formula  space group  case  method  remark  result
OH-terminated amorphous SiO2 (4.1 OH nm⁻²)  -  tetrakis(dimethylamido)hafnium adsorbed on a full inhibitor layer of butanoic acid (bound by nPrCOOH + OH* → C4H7O2* + H2O; 3.4 per nm²), less one molecule per cell,, 1.45 nm² cell  transition-state theory on ωB97M-V//r²SCAN+rVV10  not checked against measurements; one patch of a glass that a learned potential made; the slab has a lower form; with estimated vibrations  lg(k_des/s⁻¹), molecular desorption, T = 150 °C 10.6; lg(k_des/s⁻¹), molecular desorption, T = 250 °C 12.9
amorphous In-Zn-O with In:Zn = 1:1  -  Zn atom (bonded to 4 O; to 5 O without the defect; 3.52 Å from the defect) at an O vacancy holding two H (charge 0; as two H on metals; the missing O was bonded to 3 In and 1 Zn; nearest metals Zn at 1.9 Å, In at 2.1 Å, In at 2.2 Å, In at 2.7 Å and Zn at 3.2 Å)  DFT (r2SCAN)  such values missed their lab check; a learned potential made the glass; the sign means little, as η is near 1  nuclear quadrupole coupling constant C_Q of ⁶⁷Zn 19.0 MHz; η_Q 0.96
gaseous Ni(EtCp)⁻  -  triplet, anion of: (ethylcyclopentadienyl)nickel  ωB97M-V//ωB97X-D3(BJ)  the singlet is spin-contaminated, so the true gap is probably about twice this; a ground state's spin is unsure  electronic energy difference (singlet minus triplet) 0.07 eV
hydroxylated m-HfO2(001) slab with 7.6 bridge-bonded OH per nm² of surface  -  Hf atom (in C6H16HfN2; bonded to 2 N, and to 3 O of the surface) of the adsorbed product of the step O-H* + O-Hf(NEtMe)3* → (O)2Hf(NEtMe)2* + HNEtMe (earlier: Hf(NEtMe)4 binds at O-H and loses NEtMe as HNEtMe), coverage 0.95 per nm²  PBEsol ΔSCF on r²SCAN+rVV10 geometries  not checked against measurements; the product may have lower forms; less sure for a transition metal in a compound  shift in Hf 4f7/2 binding energy from that of Hf with 4 N nearest neighbours in Hf(NEtMe)4 vapour 0.66 eV
gaseous MoBr3  -  -  ωB97M-V//ωB97X-D3(BJ)  -  ground-state multiplicity 4
Cl-terminated Si(100)-(2×1), one Cl per dimer atom  -  etch step (*Si)2SiCl2 → the surface without it + SiCl2(g) (SiCl2 leaving; once the site has reacted with 1 HCl), 1.18 nm² cell  r²SCAN+rVV10  this method missed its lab check on barriers; includes the strain of a crowded layer  activation barrier 2.36 eV; reverse activation barrier relative to the adsorbed products 0.08 eV; highest overall barrier between any state and a later state, with the desorption step counted 2.86 eV
3C-carborundum  -  Fe(Si), neutral  PBEsol (partly with r²SCAN force constants) + T-matrix and Boltzmann transport  the same calculation in r2SCAN missed its lab check; may not be converged in the phonon mesh; from a small supercell, whose images affect the defect strongly  k_L (300 K, defect conc. 1e17 cm⁻³) 482 W/m-K; lattice thermal conductivity κ_L (300 K, 1e18 defects/cm³) 474 W/m-K; phononic thermal conductivity at 300 K with 1 × 10¹⁹ defects per cubic centimetre 420 W/m-K; κ_latt(300 K) at a defect concentration of 1×10²⁰ cm⁻³ 265 W/m-K; lattice thermal conductivity κ_L (300 K, 1e21 defects/cm³) 125 W/m-K
the reaction Al(N(CH3)2)Cl* → AlCl* + N(CH3)2* on Al/Co-terminated CoAl(110)  -  -  rev-vdW-DF2  -  Al-N separation at the saddle point for the dissociating bond 2.40 Å; modulus of the imaginary harmonic frequency of the transition structure on a rigid slab 163 1/cm; q_ads(TS), net Bader charge 0.16 e; ZPVE correction to the forward barrier height -0.04 eV
YPtP  P-6m2  r2SCAN structure  hybrid DFT (HSE06)  -  specific Sharvin conductance, (0001) plane 0.395 ×10¹⁵ S/m²; specific Sharvin conductance, (10-10) plane 0.374 ×10¹⁵ S/m²; specific Sharvin conductance, (11-20) plane 0.370 ×10¹⁵ S/m²; specific Sharvin conductance, (10-11) plane 0.429 ×10¹⁵ S/m²
wurtzite AlN co-doped with Zn (12.5% of cation sites) and Zr (12.5% of cation sites)  -  stress-free, one quasi-random Al36Zn6Zr6N48 cell, uniform polarization reversal through the layered hexagonal structure  r²SCAN+rVV10  this method missed its lab check; real films switch at far lower fields  theoretical intrinsic coercivity from the steepest slope of the polarization-reversal path, forward 21.7 MV/cm; backward-switching intrinsic E_c, from the steepest gradient of the energy–polarization path 22.0 MV/cm
amorphous InGaZnO4 with a low mass density of 5.53 g cm⁻³  -  O atom (bonded to 2 In and 2 Ga; 2.81 Å from the defect) at an O vacancy (charge 0; the missing O was bonded to 3 In and 1 Ga; nearest metals In at 1.7 Å, Ga at 1.8 Å, In at 2.4 Å, In at 2.6 Å and Zn at 3.3 Å)  DFT (r2SCAN)  not checked against measurements; a learned potential made the glass; with the core hole its sign may differ  initial-state O 1s binding energy relative to the average for oxygen in the defect-free film 0.49 eV; initial-state contribution to the O 1s binding energy shift, referenced to the same atom with no defect present 0.12 eV
a-Si3N4  -  one N2 molecule, at one cell's lowest site, centred 2.52 Å from the nearest atom of the undisturbed glass, closest contact N to N 2.39 Å  rev-vdW-DF2 on r²SCAN+rVV10 geometries  not checked against measurements; a learned potential made the glass; for the intact gas, which may also react with the glass  solution energy E_sol (gas-phase reference, negative = bound) 1.23 eV
bare RuAl(110)  -  C atom (in C4H9S; bonded to 2 H and 2 C; one of 2 alike) of reacted BuSH (split into C4H9S (on Ru) and H (on Ru)), coverage 1.00 per nm²  PBEsol ΔSCF on r²SCAN+rVV10 geometries  not checked against measurements; other products may be lower  core-level C 1s binding-energy shift (relative to C bonded to 2 H and 2 C in gaseous BuSH, 1.52 and 1.53 Å from its heavy neighbours, after adding the adsorbate-free surface's work function) -1.19 eV
OH-terminated amorphous TiO2 (4.1 OH nm⁻²)  -  MoO2Cl2 adsorbed on a full inhibitor layer of aniline (bound by aniline + OH* → C6H6N* + H2O; 2.7 per nm²), less one molecule per cell,, 1.46 nm² cell, gas at 10 Pa  transition-state theory on r²SCAN+rVV10  not checked against measurements; one patch of a glass that a learned potential made; with estimated vibrations  log10 of the fractional coverage of physisorbed or chemisorbed intact molecules in equilibrium with the gas at 400 °C, not counting reactions -3.0
Ni cluster with 5 atoms on Rh(111)  -  unreacted with the surface  RPBE  the same calculation in r2SCAN+rVV10 missed its lab check  energy of the heaped or upright form less the flat-lying form 0.76 eV
wurtzite Al0.67Sc0.33N doped with 8.33% B on the cation sites  -  (0001) film at +1% biaxial strain, one quasi-random Al28Sc16B4N48 cell, single domain  r²SCAN+rVV10  not checked against measurements  elastic stiffness C11 295 GPa; elastic stiffness C12 145 GPa; elastic stiffness C13 124 GPa; elastic stiffness C33 181 GPa; elastic stiffness C44 106 GPa
electron-impact fragmentation of Zn(SH)2 gas into the positive ion Zn(SH)⁺ and the negative ion SH⁻  -  -  ωB97M-V//ωB97X-D3(BJ)  not checked against measurements  thermochemical threshold E_th(0 K) 9.44 eV
first activated complex in the rupture of the Si–O linkage of Si(OSiH3)3-OH (cluster representing SiO2) by H2O with the participation of H3PO4 in the aqueous phase  -  3 further explicit waters, etchant at 1 mol/L, associative path; at this point: Si-O forms and 2 H transfers  ωB97M-V/SMD//B3LYP-D4  -  Si-O WBO (bond to leaving group) 0.57; IAO charge on the central Si atom 1.88 e; IAO charge on the leaving O -0.72 e; Wiberg bond index (WBI) for the incipient Si–O bond 0.49
aqueous-phase conversion of [NbOCl(OH)2(H2O)2] to [NbOCl2(OH)(H2O)2] with uptake of Cl⁻ and H⁺ and release of H2O  -  -  DLPNO-CCSD(T)/CBS//B3LYP-D4 plus ωB97M-V/SMD solvation with no outer waters and a literature proton hydration energy  not checked against measurements, and ωB97M-V/SMD's mean absolute error on binding constants is 8.1 log units  logarithm of the equilibrium constant (log_10 K) at 25 °C 7.5
amorphous In-Zn-O with In:Zn = 1:2  -  Zn atom (bonded to 4 O at 1.95 to 2.02 Å), defect-free, quenched sample 1  DFT (r2SCAN)  such values missed their lab check; a learned potential made the glass  nuclear quadrupole coupling constant C_Q of ⁶⁷Zn 15.5 MHz; η_Q 0.82
Si–O bond cleavage in the silicon oxynitride cluster model Si(NH2)3-OSiH3 by HF together with H3O⁺ in aqueous solution  -  3 further explicit waters, etchant at 1 mol/L, its parts already together, associative path  LC-ωPBE-D3(BJ)/SMD//B3LYP-D4  this method missed its lab check  G_rel of the reactant complex (RC) at 25 °C, with the infinitely separated reactants set to zero -34.7 kJ mol⁻¹; ΔG(separated reactants → TS1) for Si-F formation with 2 H transfers at 25 °C -20.7 kJ mol⁻¹; Gibbs free energy of the first intermediate (adduct) relative to the separated reactants at 25 °C -65.7 kJ mol⁻¹; second-intermediate free energy referenced to the free reactants (adduct, 25 °C) -114.4 kJ mol⁻¹; free energy of the Si–O bond-forming transition state TS3 relative to the isolated reactants at 25 °C -76.2 kJ mol⁻¹; ΔG(INT3, adduct) vs. separated reactants at 25 °C -108.4 kJ mol⁻¹
anatase TiO2:Al,H (1 Al replacing Ti, 1 interstitial H, 8-formula-unit cell)  -  lowest arrangement found, stress-free, space group P1, the ideal anatase cell's axes a ≤ b, single domain at 0 K and fixed strain  r²SCAN+rVV10 with PBEsol's Born charges and ε∞  this method missed its lab check  mean static dielectric constant ε_0 39.9; static relative permittivity along the a axis 45.8; static permittivity ε_b 50.4; static permittivity ε_c 23.6
pair of neutral Cu and Os atoms in vacuum  -  lowest electronic state found, relative to the separate atoms  scalar-relativistic CCSD(T)  not checked against measurements; lacks spin-orbit coupling, which matters here  interatomic potential at 1.8 Å 2.251 eV; interatomic potential at 2 Å -0.405 eV; interatomic potential at 2.2 Å -1.300 eV
gas-phase dissociative ionization e⁻ + SnMe(OH)3 → Sn(OH)3 + CH3⁺ + 2 e⁻  -  -  CCSD(T)//ωB97X-D3(BJ)  not checked against measurements  thermochemical threshold E_th(0 K) 12.80 eV
amorphous Al2O3 with 7.2 OH per nm²  -  MoOF4 adsorbed on a full inhibitor layer of bis(dimethylamino)dimethylsilane (bound by SiMe2(NMe2)2 + H* → SiC4H12N* + C2H7N; 1.8 per nm²), 1.11 nm² cell  transition-state theory on rev-vdW-DF2//r²SCAN+rVV10  not checked against measurements; one patch of a glass that a learned potential made; the slab has a lower form; with estimated vibrations  activation energy of non-dissociative desorption at 400 °C (Arrhenius) 1.01 eV; lg(k_des/s⁻¹), molecular desorption, T = 250 °C 7.8; lg(k_des/s⁻¹), molecular desorption, T = 400 °C 10.0; lg(k_des/s⁻¹), molecular desorption, T = 550 °C 11.4
near-interface regular oxygen atom, a-HfO2 on a-InGaZnO4  -  3.1 Å into the amorphous HfO2 from interface 1, total charge +1, reaction: O-H → H on another O, sought towards the channel's middle  hybrid DFT (HSE06)  one path at one site in one model; not checked against measurements  forward reaction barrier 0.19 eV; back-reaction barrier, E_b,rev 0.59 eV; reaction energy (negative = exothermic) -0.40 eV
gas-phase OH⁺ formation via e⁻ + Si(O)H(OH) → Si(O)H + OH⁺ + 2e⁻  -  -  r²SCAN-D4//ωB97X-D3(BJ)  not checked against measurements  thermochemical threshold E_th(0 K) 18.20 eV
W  Im-3m  in hydrostatic tension  RPBE  not checked against measurements; in r2SCAN an instability sets in before the peak  ideal strength under isotropic triaxial tension (first maximum of the Cauchy stress) 48.6 GPa; nominal mean linear strain at the stress peak 16 %
Al(C2H5)3Br* + ScBr2* -> Al(C2H5)2Br* + Sc(C2H5)Br2* on Al/Sc-terminated Al3Sc (111)  -  -  r²SCAN+rVV10//rev-vdW-DF2  this method puts whole depositions too far uphill  ΔE of reaction with adsorbates at infinite separation -0.81 eV
Zr5InPb3  P6_3/mcm  r2SCAN structure  r²SCAN + Boltzmann transport with a constant mean free path  not checked against measurements  Δρ_⊥/ρ_0 (orbital, averaged over three axes, Bλ = 100 T·nm) 4.4 %; Δρ_⊥/ρ_0 (orbital, averaged over three axes, Bλ = 1000 T·nm) 73 %; longitudinal orbital MR ratio [ρ(B) − ρ(0)]/ρ(0) at Bℓ = 100 T nm, three-axis mean 2.0 %; longitudinal orbital MR ratio [ρ(B) − ρ(0)]/ρ(0) at Bℓ = 1000 T nm, three-axis mean 24 %
wurtzite GaN doped with 8.33% Lu on the cation sites  -  (0001) film at -3% biaxial strain, one quasi-random Ga44Lu4N48 cell, single domain  DFT (PBEsol)  the same calculation in r2SCAN+rVV10 missed its lab check  substrate-clamped piezoelectric constant d33,f in the out-of-plane direction 1.16 pm/V
copper  Fm-3m  Ta(Cu), 108-site supercell  DFT (r2SCAN)  the lone B has another site of nearly the same energy  partial charge on tantalum from Bader analysis 1.16 e; minimum Ta-Cu distance 2.59 Å; displacement of Ta from the ideal lattice site 0.00 Å; number of nearest neighbors of the Ta atom 12; V_rel 7.9 Å^3; isotropic part of the elastic dipole tensor 8.1 eV